When La5Pt2As in I4/mcm is calculated with r²SCAN, the heat of formation is -1.06 eV per atom.
When Ta4Nb5 in I4/mmm is calculated with r²SCAN, the heat of formation is 0.00 eV per atom.